Calculations on ordered CdTe₀.₅Se₀.₅ [Cm, No. 8] (-1.5% uniaxial strain along [010]) with r2SCAN+D3(BJ) yield a direction-averaged hole mass m_h (harmonic mean) of 0.243 m_0.